DFT results

BaScIrO6 [P312] by LDA => D(E) averaged from about 0.4 eV below to about 0.4 eV above E_F 0.609 states/eV per atom, near-E_F spin polarization 23.25 %, maximum atom-resolved spin moment 0.829 Bohr magnetons